A platinum-for-zirconium substitution in monoclinic ZrO$_{2}$ (P2$_{1}$/c) (charge -1, spin 1/2, about C1 symmetry, nucleus: Zr with 7 O at 1.99 to 2.32 Å, 3.97 Å from the atom with the most spin) was studied in PBEsol on HSE06 geometries (remark: hardly checked against measurements for such a metal; this charge is never the stable one; the isotropic part is numerically unsure by about 3 MHz; the isotropic part lacks core polarization), where its isotropic hyperfine parameter a for zirconium-91 equals -3.51 MHz.
The silicon-oxygen pair (Si$_\text{Y}$–O$_\text{i}$) in cubic Y$_{2}$O$_{3}$ (charge +1, C1 symmetry, local vibrational mode: the 2nd highest of 5, mainly a stretch of O-Si) was studied in PBEsol at r2SCAN's lattice (remark: its lab check passed, but had no case like this), where its wave number within the harmonic approximation equals 852 cm-1.